Calculated properties

CoAg7 intermetallic (Fmmm) / HSE06 hybrid DFT / DOS within ~0.4 eV of EF 0.238 states/eV per atom / spin polarization near the Fermi level -4.26 % / highest spin magnetic moment among all atomic sites 2.053 μB
Nb2W2S5Te3 (P3m1), neutral Te on the S site (site 5 of 5), 36-atom cell / r²SCAN+D3(BJ)-ATM / DOS within ~0.4 eV of EF 0.432 states/eV per atom
titanium cobalt germanide Ti4Co7Ge6 (Im-3m), Nb at the Ti position, 1 in 8 / r2SCAN meta-GGA / DOS within ~0.4 eV of EF 0.782 states/eV per atom
MgPtIn intermetallic (F-43m) / HSE06 hybrid DFT / DOS within ~0.4 eV of EF 0.374 states/eV per atom
Ba3Nb2O7 (I4/mmm), Ta substituting for Nb, 1 in 4 / HSE06 hybrid DFT / DOS within ~0.4 eV of EF 0.208 states/eV per atom
AlB2-type zirconium diboride / HSE06 hybrid DFT / DOS within ~0.4 eV of EF 0.089 states/eV per atom
ScAg3Al2 intermetallic (P6_3/mmc), Ta at the Sc position, 1 in 6 / AM05 / DOS within ~0.4 eV of EF 0.446 states/eV per atom
Pt2CuZn (R-3m) / r²SCAN+SOC / DOS within ~0.4 eV of EF 0.462 states/eV per atom
TiNi4Au (F-43m) / DFT-LDA / DOS within ~0.4 eV of EF 0.782 states/eV per atom
nickel silver boride Ni15AgB8 (Imm2) / r2SCAN meta-GGA / DOS within ~0.4 eV of EF 0.583 states/eV per atom
yttrium zirconium arsenide YZrAs (P4/nmm), P at the As position, 1 in 8 / HISS / DOS within ~0.4 eV of EF 0.580 states/eV per atom
BaAuCu intermetallic (P-6m2) / vdW-DF3-opt2 (remark: doubtful) / DOS within ~0.4 eV of EF 0.398 states/eV per atom
Nb4AgAu11 intermetallic (Cm), far pair / rev-vdW-DF2 / DOS within ~0.4 eV of EF 0.555 states/eV per atom
sodium technetium iodide Na2TcI6 (R-3), S at the I position, 1 in 24 / HSE06 hybrid DFT (remark: doubtful: the cells may be in different spin or electronic states, so their differences needn't come from the stated change) / DOS within ~0.4 eV of EF 0.366 states/eV per atom
NiAgCu4Al2 intermetallic (R3m), neutral Al on the Ag site, 32-atom cell / OFR2 / DOS within ~0.4 eV of EF 0.314 states/eV per atom
barium zinc antimonide BaZn2Sb2 (I4/mmm), S at the Sb position, 1 in 10 / GGA-PBEsol / DOS within ~0.4 eV of EF 0.172 states/eV per atom
SrScPt2Zn (I-4m2) / HSE06 hybrid DFT / DOS within ~0.4 eV of EF 0.434 states/eV per atom
PdAu4Ag5 intermetallic (P4/mmm), neutral Pd on the Au site (site 2 of 2), 40-atom cell / r2SCAN meta-GGA / DOS within ~0.4 eV of EF 0.305 states/eV per atom
Sr3Zn8Ga3 (P-1) / MGGAC / DOS within ~0.4 eV of EF 0.378 states/eV per atom
TaNb5As3P3 (Imm2), neutral Nb vacancy (site 2 of 5), 48-atom cell / HSE06 hybrid DFT / DOS within ~0.4 eV of EF 0.259 states/eV per atom
iridium boride Ir3B2 (Fdd2), neutral Ir on the B site, 30-atom cell / r²SCAN+SOC / DOS within ~0.4 eV of EF 0.531 states/eV per atom
Mg3Zr4 intermetallic (P6_3/m) / optB88-vdW / DOS within ~0.4 eV of EF 0.899 states/eV per atom
Sc3CoAl5 intermetallic (Amm2) / HSEsol / DOS within ~0.4 eV of EF 0.358 states/eV per atom
iridium monoboride (IrB) (P-6m2), C at the B position, 1 in 18 / GGA-PBEsol / DOS within ~0.4 eV of EF 0.341 states/eV per atom
Ba2MgAg3Zn4 (P-4m2), neutral Zn interstitial, 30-atom cell / r2SCAN meta-GGA / DOS within ~0.4 eV of EF 0.516 states/eV per atom
TaRuCu3Pt intermetallic (R3m) / HSE06 hybrid DFT / DOS within ~0.4 eV of EF 0.625 states/eV per atom
SrCa2LaNi intermetallic (P4/mmm), neutral Ni vacancy, 30-atom cell / rev-vdW-DF2 / DOS within ~0.4 eV of EF 1.035 states/eV per atom
MnFeAl12 intermetallic (Amm2), neutral H at an interstitial site, 28-atom cell / GGA-PBEsol / DOS within ~0.4 eV of EF 0.314 states/eV per atom
copper cobalt nickel sulfide CuCoNiS4 (Imma), neutral S vacancy (next to 2 Co, 1 Cu and 1 Ni), 28-atom cell / r2SCAN meta-GGA / DOS within ~0.4 eV of EF 0.359 states/eV per atom
titanium disilicide (TiSi2) (C2/c), Nb at the Ti position, 1 in 10 / r2SCAN meta-GGA / DOS within ~0.4 eV of EF 0.285 states/eV per atom
HfPd5Al (P4/mmm), Pt substituting for Pd (12-fold site), 1 in 20 / GGA-PBEsol / DOS within ~0.4 eV of EF 0.224 states/eV per atom
TiNbCo5Al intermetallic (P4/mmm), Zr at the Ti position, 1 in 4 / GGA-PBEsol / DOS within ~0.4 eV of EF 0.634 states/eV per atom / spin polarization near the Fermi level -20.05 % / total spin moment per cell 3.005 μB / highest spin magnetic moment among all atomic sites 0.494 μB